Q: What does r2SCAN meta-GGA give for a neutral Au-on-Pt antisite in PtAu [P63/mmc] (48-atom cell)?
A: The DOS within ~0.4 eV of E$_F$ is 0.595 states/eV per atom.

Q: What does HSE06 hybrid DFT give for F substituting for O in Y2Sc6O [Fm-3m] (1 in 4)?
A: The DOS within ~0.4 eV of E$_F$ is 1.164 states/eV per atom.

Q: What does PET-MAD-S 1.6 (machine-learned potential) give for In$_4$SbSe$_3$ [I4/mmm, No. 139]?
A: The incompressibility is 56 GPa.

Task: estimate the HSE12 result for In$_2$Al$_2$PSb$_3$ [Cmm2, No. 35].
Answer: reciprocal of the direction-averaged inverse hole effective mass 0.172 m₀